cubic WMg<sub>6</sub> [Fm-3m]; optB88-vdW; Poisson's ratio ν<sub>H</sub> in the Hill approximation: 0.262; v<sub>L</sub> (polycrystal): 5.251 km s⁻¹; polycrystalline shear wave velocity: 2.982 km s⁻¹; Debye temperature from elastic constants: 352.2 K
AgSbTe2 [R-3m]; sX-LDA; calculated band gap E<sub>g</sub>: 0.00 eV; vs measured: AgSbTe2 (rocksalt, Fm-3m): band gap = 0.01 eV
tetragonal LaTi<sub>2</sub>B<sub>2</sub> [I4/mmm]; PET-OMat-S (machine-learned potential); ΔE<sub>f</sub>: -0.11 eV/atom
rhombohedral Hf<sub>2</sub>V<sub>3</sub>Rh [R-3m], -0.5% (0001) biaxial strain; r²SCAN+SOC; volume: 16.0 A^3/atom
hexagonal SnCdSeTe [P6<sub>3</sub>mc]; r²SCAN+rVV10; electron effective mass: 0.13 m₀
monoclinic Hf<sub>2</sub>VS<sub>2</sub>Se<sub>4</sub> [Cm], +2% (001) biaxial strain; HSE06+D3(BJ); highest spin moment of any atom: 1.242 μB
monoclinic ZrSn<sub>2</sub>PtSe<sub>8</sub> [P2/m], under 4 GPa pressure; PET-OMat-S+D3(BJ) (machine-learned potential); volume: 22.3 A^3/atom
orthorhombic VOBr<sub>2</sub> [Immm], ferromagnetic (110) planes stacked antiferromagnetically; HSE06+D3(BJ); highest spin moment of any atom: 1.032 μB
tetragonal MgPdGa [I4mm]; PET-OMat-S (machine-learned potential) (remark: without LO-TO splitting); highest phonon wavenumber at q = 0 (without LO–TO splitting): 278 cm^-1
rhombohedral MgPbSSe [R3m], uniaxial strain ε = -2.4% along [0001]; PBEsol; ΔE vs. the undeformed cell: 3.036 meV per atom; longitudinal stress in uniaxial tension (+) or compression (−): -1.700 GPa
HfSn<sub>2</sub>S<sub>6</sub>, 2D slab; LDA; VBM depth below vacuum: 6.80 eV
rhombohedral Ga<sub>2</sub>AlB<sub>2</sub>As<sub>5</sub> [R3m], ordered, space group R3m, 10% unlike pairs; PBEsol; ΔE<sub>f</sub>: -0.02 eV/atom
Heusler Co<sub>2</sub>FeSi, shear strain of +5.4% between the [001] and [110] directions; PBEsol; avg. NN distance r<sub>NN</sub>: 2.337 Å; smallest first-neighbour distance of cobalt: 2.333 Å; maximum first-shell Co–neighbour separation r<sub>max</sub>: 2.472 Å
tetragonal Y<sub>2</sub>AgCd [P4/mmm], +2.4% (001) biaxial strain; PBEsol; density of electronic states g(E) within roughly 0.2 eV on either side of the Fermi level: 0.948 states/eV per atom; Fermi velocity averaged over the Fermi surface: 2.949 10⁵ m/s; mean in-plane normal stress in the tension-positive convention: 1.865 GPa
triclinic C<sub>6</sub>H<sub>10</sub>N<sub>4</sub>O [P-1]; rVV10 (remark: doubtful); directionally averaged hole effective mass (harmonic mean): 4.804 m₀
tetragonal CrIrPd<sub>6</sub> [P4/mmm]; AM05 (remark: doubtful); density of electronic states g(E) within roughly 0.2 eV on either side of the Fermi level: 1.426 states/eV per atom; spin polarization P close to the Fermi level: 21.62 %; highest spin moment of any atom: 2.875 μB